First-principles data

SrMgZnGe2 in I-4m2 by DFT (PBEsol) → atomic volume 21.3 Å^3/atom
MoWCr₂N₄ in P6̄m2, hexagonal by DFT (PBEsol) → atomic volume 9.0 Å^3/atom
Cs3Na5Te8 in Cm by PET-OMat-S+D3(BJ) (machine-learned potential) (remark: doubtful: the cells may differ in a second way, such as a distortion that only some of them made, so their differences needn't come from the stated change) → atomic volume 36.7 Å^3/atom
La₂BaO₂ in I4/mmm, tetragonal by DFT (PBEsol) → atomic volume 33.0 Å^3/atom
Hf3Ni2Si4 in C2/m by DFT (r2SCAN) → atomic volume 14.9 Å^3/atom
ordered Sn₀.₆Si₀.₃Ge₀.₁ in Cm, monoclinic by DFT (PBEsol) → atomic volume 28.3 Å^3/atom
Bi₂ScS₄Cl in C2/m, monoclinic by DFT (PBEsol) → atomic volume 22.3 Å^3/atom
Hg₂MgSe₃ in Cm, monoclinic by DFT (r2SCAN) → atomic volume 28.4 Å^3/atom
La8P4SeS2 in C2/m by DFT (r2SCAN) → atomic volume 28.8 Å^3/atom
SrYAgSTe2 in Cmcm by PET-MAD-S 1.6 (machine-learned potential) → atomic volume 28.0 Å^3/atom
Ni₂RhSc₃Si₃ in Amm2, orthorhombic by PET-OMat-S (machine-learned potential) → atomic volume 15.2 Å^3/atom
BaScTe3 in C2/m by DFT (r2SCAN) (remark: doubtful: it relaxed to a cell whose proportions differ from the given one's by over 8%) → atomic volume 38.3 Å^3/atom
AlZr₃N in Cmcm, orthorhombic by MS-PBEl → atomic volume 17.6 Å^3/atom
Ni2AuSn2 in P3m1 by SevenNet-0 (machine-learned potential) → atomic volume 17.5 Å^3/atom
MoKCs₂Br₃Cl₃ in Fmm2, orthorhombic by DFT (r2SCAN) → atomic volume 34.4 Å^3/atom
Zr₄SO₃H₄Br₄ in R3m, rhombohedral by rev-vdW-DF2 → atomic volume 16.3 Å^3/atom
Cd₂SrK₂O₄ in C2/m, monoclinic by hybrid DFT (HSE06) → atomic volume 18.9 Å^3/atom
RuCs₂F₂IBr₃ in Fmm2, orthorhombic by hybrid DFT (HSE06) → atomic volume 36.0 Å^3/atom
ZnHg3Se4 in Cm by Stillinger-Weber (force field) → atomic volume 26.7 Å^3/atom
La3Pd2Si2N3 in I4/mmm by PET-OMAD-S (machine-learned potential) → atomic volume 17.0 Å^3/atom
HfPd₃Co₃Ge₄ in Pm, monoclinic by PET-OMat-S (machine-learned potential) → atomic volume 14.7 Å^3/atom
CoCr₂YC in P4/mmm, tetragonal by hybrid DFT (HSE06) (remark: doubtful: it relaxed to a cell whose proportions differ from the given one's by over 8%) → atomic volume 14.9 Å^3/atom
IrLi₂I₅Br in Cm, monoclinic by rVV10 → atomic volume 30.5 Å^3/atom
B₄AlSbP₂As₂ in Imm2, orthorhombic by DFT (PBEsol) → atomic volume 14.9 Å^3/atom